Computed values

- ordered In0.75Al0.25As0.25Sb0.75 (No. 5), neutral native Al interstitial, 48-atom supercell: DFT-HSE06 computed maximum gap around the Fermi energy 0.216 eV, computed ε(lowest unoccupied) − ε(highest occupied) 0.000 eV
- LiNi2IO6 (R3): r2SCAN+rVV10 computed maximum gap around the Fermi energy 1.796 eV, computed ε(lowest unoccupied) − ε(highest occupied) 1.796 eV
- silicon dioxide (SiO2) (No. 182), Mg-for-Si substitution, 8.33% Mg doping: DFT-PBEsol computed maximum gap around the Fermi energy 5.205 eV, computed ε(lowest unoccupied) − ε(highest occupied) 0.100 eV; vs lab value: undoped SiO2 (phase not stated): band gap 9.0 eV (indirect)
- gamma-lithium orthothiophosphate, Br-for-S substitution (site 2 of 3), substituted fraction x = 1/16: GW (G0W0@r2SCAN) computed maximum gap around the Fermi energy 2.379 eV, computed ε(lowest unoccupied) − ε(highest occupied) 2.379 eV
- As1 H2 Mn1 O5 (No. 15), neutral antisite As on the Mn sublattice, 36-atom supercell: SCAN+rVV10 (remark: not the ground state) computed maximum gap around the Fermi energy 1.403 eV, computed ε(lowest unoccupied) − ε(highest occupied) 1.403 eV
- platinum pernitride (PtN2) (No. 205): BEEF-vdW computed maximum gap around the Fermi energy 1.427 eV, computed ε(lowest unoccupied) − ε(highest occupied) 1.427 eV
- As1 Ga4 N1 P2 (No. 8), Si-for-N substitution, substituted fraction x = 1/4: DFT-HSE06 computed maximum gap around the Fermi energy 0.869 eV, computed ε(lowest unoccupied) − ε(highest occupied) 0.000 eV
- Cs5AuO2Se (P4/mmm), neutral Au-on-Se antisite, 36-atom cell: DD-r2SCANH computed maximum gap around the Fermi energy 2.162 eV, total spin moment per cell 1 μB, maximum spin magnetic moment on a single atom 0.008 μB